Simulation summary

Compound; Symmetry; Case; Functional; Remark; Result
RbNCO; No. 160; -; GGA-PBEsol; without LO-TO splitting; highest-frequency Γ mode without LO–TO splitting 2191 cm^-1
ScCuBe2Te4; No. 42; -; r²SCAN; -; volume 26.5 A^3/atom
CdAgTlS2; No. 13; -; GGA-PBEsol; -; "harmonic mean of the directional hole effective masses 0.844 m₀; GH 8.14 GPa; aggregate Young's modulus Y (VRH) 22.31 GPa; Poisson's ratio νH in the Hill approximation 0.371; polycrystalline longitudinal elastic wave velocity vl 2.461 km/s"
MnCuIn2S4; No. 42; -; MACE-MPA-0 (machine-learned potential); -; volume 23.1 A^3/atom
Co4V3Si; No. 47; -; r²SCAN; -; volume 11.6 A^3/atom
NaCaPbNbO6; F-43m; -; GGA-PBEsol; -; volume 13.5 A^3/atom
Re4TaTi; No. 216; -; GGA-PBEsol; -; volume 16.0 A^3/atom
Ni3N; P6322; -; rev-vdW-DF2; -; electronic DOS in a window of about ±0.2 eV centered on the Fermi energy 0.604 states/eV per atom
NaSb3O4Br2; No. 38; -; mTASK; -; calculated band gap Eg 2.73 eV
AgNi8; No. 139; -; GGA-PBEsol; -; net magnetization 0.52 Bohr magnetons per atom
CuNCO; No. 63; at 8 gigapascals; LDA; -; harmonic mean of the directional hole effective masses 0.900 m₀
Al5InP2As4; No. 156; biaxially strained by -0.5% in the (0001) plane; DD-PBE0; -; calculated band gap Eg 1.20 eV